DFT (r2SCAN) run on Hf3Ir5 [Cmmm, no. 65] finished: interband contribution to ε2 at 0.5 eV = 52, interband contribution to ε2 at 0.75 eV = 35, interband contribution to ε2 at 1 eV = 27, interband contribution to ε2 at 1.25 eV = 29, interband contribution to ε2 at 1.5 eV = 28, interband contribution to ε2 at 2 eV = 25
DFT (r2SCAN) run on yttrium monosilicide [Pnma, no. 62] finished: CIELAB lightness L* = 71, CIELAB red-green coordinate a* = 0.00, CIELAB b* = -3, C* value in CIELAB color space = 3
DFT (r2SCAN) run on Cs2KNa2ReO6 [C2/m, no. 12] finished: Bader volume averaged over Cs sites = 34.7 Å^3, Bader volume averaged over K sites = 19.4 Å^3, Bader volume averaged over Na sites = 9.3 Å^3, Bader volume averaged over Re sites = 8.8 Å^3, Bader volume averaged over O sites = 16.6 Å^3
DFT (r2SCAN) run on PdPt7Cu4 [P-3m1] finished: volume = 14.2 Å^3/atom
r2SCAN+rVV10 run on C8H10BrNO [P-1, no. 2] finished: calculated VBM–CBM gap = 2.83 eV
DFT (r2SCAN) run on PdAm(IO3)4 [P1] finished: onset of opposite-spin states below the top of the valence band = 1.06 eV, CBM offset between the two spin channels = 1.03 eV
DFT (r2SCAN) run on Ti3CoIr2GaAl2 [Amm2], 193Ir Mössbauer spectrum finished: isomeric shift of iridium referred to Ir metal = 1.40 mm/s
r2SCAN+rVV10 run on C20H24N6NiO4 [P-1] finished: 2p orbital population per N atom (occupied states) = 3.3, N 2p-band center vs. VBM (occupied states) = -6.28 eV, 1s orbital population per H atom (occupied states) = 0.6, H 1s-band center vs. VBM (occupied states) = -6.11 eV, 3d orbital population per Ni atom (occupied states) = 8.6, Ni 3d-band center vs. VBM (occupied states) = -1.58 eV
DFT (r2SCAN) run on FrReF6 [R-3m, no. 166] finished: μ_0M_s = 0.15 T
hybrid DFT (HSE06) run on NaUO2F2 [P2_1/c, no. 14] finished: highest U on-site moment magnitude within atom-centered spheres = 0.89 μB
DFT (r2SCAN) run on CaGeIrO5 [C2/c, no. 15] finished: electron effective mass along [001] = 0.17 m_e, electron m* (∥ b) = 9.6 m_e, effective electron mass along a* = 13 m_e
DFT (r2SCAN) run on C14 Laves phase TaFe2 finished: unscreened Drude plasma energy = 2.98 eV, lowest plasmon frequency = 20.92 eV, absorptance averaged over the solar spectrum in the opaque limit = 39 %, fraction of daylight transmitted by a 10-nm-thick film = 13 %, hyperbolic window width = 0.00 eV, average interband ε₂ between 800 and 2500 nm = 44
DFT (r2SCAN) run on Sc2CrFeSi2C [Cm, no. 8] finished: dNN(Cr–C) = 1.82 Å, dNN(Fe–C) = 1.83 Å, dNN(Fe–Si) = 2.29 Å, dNN(Cr–Si) = 2.34 Å, dNN(Sc–C) = 2.40 Å
DFT (r2SCAN) run on Sc3Mg4In [Immm, no. 71] finished: θCW = 149 K
r2SCAN+rVV10 run on ZrGeTe3Se [Cmc2_1, no. 36] finished: DOS effective mass m*_DOS (holes) = 0.58 m_e, NV (300 K) = 1.1e+19 cm^-3, energy separation ΔE to the next valence band = 0.19 eV
r2SCAN+rVV10 run on Ba2NiPdSb2 [P-6m2] finished: μ_0M_s = 0.036 T, spin polarisation P(EF) = -48 %